Calculated properties

Q: What does r2SCAN give for a neutral vacancy on the Hf sublattice in Hf2NbAg (space group P4/mmm) (32-atom cell, from the pure elements)?
A: The ΔEf is 2.63 eV.